At the rev-vdW-DF2 level, the reaction Ir(MeCp)(cod)* + O* → Ir(cyclo[C(CH2)CHCHCHCH])(cod)* + OH* on Ir(111) precovered with 7.4 O per nm² (1.61 nm² cell, cod: 1,5-cyclooctadiene) (remark: this method missed its lab check on clean surfaces' barriers; the barrier may be too high, as the path starts above the reactants' lowest state; it binds differently on the clean surface; the clean surface's cell may differ in width) shows a change in transition-state energy from the clean surface, with both energies relative to the gas of 0.64 eV.

According to r2SCAN meta-GGA, Tc incorporated on the Sn sublattice (Tc(Sn)) in rutile tin(IV) oxide (P42/mnm) (spin magnetic moments of 2 and 3 μB in charge states +1 and 0, respectively) (remark: this method missed its lab check) has a (+/0) CTL above the VBM of 0.97 eV and a (+/0) CTL below the CBM of 0.81 eV.

According to rev-vdW-DF2, MoO2I2* on CH3-precovered Mo(110), 7.1 CH3 nm⁻² (slab area 1.12 × 10⁻¹⁴ cm² per cell) (remark: this method missed its lab check on clean surfaces) has an adsorption energy E_ads (negative = bound) of -3.32 eV.

At the HSE06 hybrid DFT level, near-interfacial N_i defect in a SiO2/Si3N4 stack (1.1 Å deep in a-SiO2 from interface 2, 1 N + 1 Si bonded in charge state +1, 3 Si bonded in charge state -3) (remark: one site in one model; its depth differs with its charge; this method missed its lab check) shows an effective correlation energy U_eff at charge state 0 of -0.27 eV.

According to r2SCAN meta-GGA, a defect pair of an O vacancy and H in an interstitial position (V(O)–H(i)) in A-type lanthanum sesquioxide (charge +1, on the O site with 6 La at 2.73 Å, atom: O with 4 La at 2.31 to 2.45 Å, 5.1 Å from the defect) (remark: the H fills the vacancy) has a ground-state q_Bader(O) of -1.36 e and an O Bader charge variation ΔQ with respect to the perfect lattice of 0.00 e.

According to DD-PBE0 on HSE06 geometries, a defect pair of Mg incorporated on the Al sublattice and an Al vacancy (Mg(Al)–V(Al)) in theta-aluminum(III) oxide (charge -1, spin 3/2, on the Al site with 4 O at a mean 1.77 Å and the Al site with 6 O at a mean 1.93 Å, about Cs symmetry, nucleus: Al with 6 O at 1.82 to 1.95 Å, 4.78 Å from the atom with the most spin, mean of 2 alike) (remark: the ground state is unsure; the isotropic part lacks core polarization) has an isotropic component of the aluminum-27 hyperfine interaction of -13.6 MHz and a ²⁷Al anisotropic hyperfine constant b (A∥ = a + 2b) of 0.55 MHz.

According to HSE06 hybrid DFT, Sn on Hf's site next to W on Hf's site in monoclinic HfO2 (P21/c) (charge -1, spin 1/2, about C1 symmetry, nucleus: O with 3 Hf at 2.09 to 2.20 Å and 1 Sn at 2.39 Å, 4.11 Å from the atom with the most spin) (remark: this charge is never the stable one; may be spin-contaminated) has a smallest-magnitude principal value of the ¹⁷O hyperfine tensor of 50.6 MHz, an oxygen-17 hyperfine interaction tensor eigenvalue with the middle absolute value of 50.9 MHz, an oxygen-17 hyperfine interaction tensor eigenvalue farthest from zero of 67.2 MHz and a core spin-polarisation contribution to A_iso(¹⁷O) of -3.50 MHz.

At the HSE06 on r²SCAN geometries level, an added In atom in a-Ga2O3 (total charge +3, EF halfway between the band edges, sample mean over cells with the metal at each cell's lowest-energy site) (remark: not checked against measurements; a learned potential made the glass) shows a solution energy relative to a free In atom of -5.03 eV.

According to HSE06 (partly with r²SCAN force constants) + T-matrix and Boltzmann transport, Cr on Ga's site in ZnInGaO4 (R3m) (ordered model, charge +1, 2 unpaired electrons, no free-carrier scattering, 1e20 defects/cm³, 300 K, relaxation-time approximation) (remark: the same calculation in r2SCAN missed its lab check on dopants that give free carriers; the defect's scattering is probably a little low; leaves out scattering by the defect's spin or reorientation; the real, disordered material conducts heat much less well) has a cutoff phonon mean free path for 50% accumulation of κ_lat of 160 nm.

At the optB88-vdW//rev-vdW-DF2 level, Al(N(CH3)2) adsorbed at the Al/Ru-terminated (110) face of RuAl (remark: the same calculation in rev-vdW-DF2 missed its lab check) shows an energy of formation from Al(s), CH4(g), NH3(g) and H2(g) of -0.12 eV.

At the HSE06 hybrid DFT level, Gd incorporated on the Li sublattice (Gd(Li)) in ferroelectric lithium metaniobate (R3c) (Δμi = 0 for all elements, relative to the elemental phases) (remark: the guest's 4f shell is frozen; not checked against measurements) shows a ΔHf (EF = E_VBM + Eg/2) of -4.44 eV, an energetically most favorable charge state, Fermi level halfway between VBM and CBM of 2 e, a formation energy in the +2 charge state with the Fermi level at the valence band maximum of -9.57 eV and a formation energy in the +1 charge state with the Fermi level at the valence band maximum of -5.07 eV.

According to detailed balance with unit sticking on optB88-vdW//rev-vdW-DF2, AlH2(dmap) adsorbed on Al-terminated NiAl(100) (dmap: 1-dimethylamino-2-propoxide) (remark: the same calculation in rev-vdW-DF2 missed its lab check on binding energies) has a base-10 logarithm of the desorption rate constant in s⁻¹ at 200 °C of -15.1, a base-10 logarithm of the desorption rate constant in s⁻¹ at 300 °C of -9.2 and a base-10 logarithm of the desorption rate constant in s⁻¹ at 400 °C of -5.1.

At the rev-vdW-DF2 level, solid Fe(C11H19Si)2 (C11H19Si has SMILES CC(C)(C)[Si](C)(C)[c-]1cccc1) (molecular crystal, space group Pbcn, 4 formula units per primitive cell) shows a mean bond length ⟨d(Fe–C)⟩ of 2.037 Å, an intermolecular d_min(C···C) of 3.17 Å, an intermolecular d_min(H···H) of 2.15 Å and a shortest intermolecular C···H distance of 2.84 Å.

At the LAK on r²SCAN geometries level, an In atom (neighbours O at 2.15, 2.15, 2.18, 2.20, 2.26 and 2.41 Å; nearest metal Ga at 2.98 Å; 4.31 Å from the defect) at an O vacancy holding one H (charge 0; as H on metal; the missing O was bonded to 4 Ga; nearest metals Ga at 1.9 Å, Ga at 2.1 Å, Ga at 2.5 Å, Ga at 2.5 Å and Ga at 2.6 Å) in amorphous In-Ga-O with In:Ga = 1:5 (remark: a learned potential made the glass; it may ionize in a larger cell; this form is never the stable one in HSE06) shows a s-orbital spin population in the atom's PAW sphere of 0.005 electrons, a p-projected spin density integrated over the atomic PAW sphere of 0.001 electrons and a d-projected spin population within the atomic PAW sphere of 0.001 electrons.

At the r2SCAN meta-GGA level, PtAl2 (Fm-3m) (fluorite-type structure, under a constant hydrostatic pressure of 4 GPa, in tension along [100], other stresses relaxed, stress and strain counted from the hydrostatic state) shows a lowest phonon frequency at 7.5% tensile strain (small-supercell wavevectors, translational modes excluded, negative if imaginary) of 1.41 THz.

At the HSE06 hybrid DFT level, a defect pair of Ga incorporated on the Al sublattice and Ge incorporated on the Al sublattice (Ga(Al)–Ge(Al)) in aluminium nitride (charge 0, spin 1/2, about Cs symmetry, nucleus: Al with 4 N at 1.86 to 1.90 Å, 3.16 Å from the atom with the most spin, mean of 2 alike) (remark: this charge is never the stable one; rough, as it's sensitive to the k-mesh; the isotropic part lacks core polarization) shows an isotropic component of the aluminum-27 hyperfine interaction of 13.3 MHz and a ²⁷Al anisotropic hyperfine constant b (A∥ = a + 2b) of 1.38 MHz.